According to DFT (r2SCAN), monoclinic magnesium beryllium sulfide MgBe2S3 (Cc, #9) has a conduction-band density-of-states effective mass of 0.41 mₑ, an effective DOS Nc (T = 300 K) of 6.7e+18 cm^-3, a spacing of the two lowest CBs of 1.83 eV, a hole effective mass mh* of 0.95 mₑ, an effective hole mass for density of states calculations of 1.6 mₑ and an effective DOS Nv (T = 300 K) of 5.2e+19 cm^-3. According to r2SCAN+rVV10, monoclinic radium copper plutonium sulfide Ra2Cu2PuS5 (C2/m, #12) has a conduction-band density-of-states effective mass of 8.5 mₑ, an effective DOS Nc (T = 300 K) of 6.3e+20 cm^-3, an energy of the next same-spin conduction band above the lowest conduction band of 0.00 eV, an energy separation to the opposite-spin conduction band minimum of 1.17 eV, a hole effective mass mh* of 1.4 mₑ and an effective hole mass for density of states calculations of 1.4 mₑ.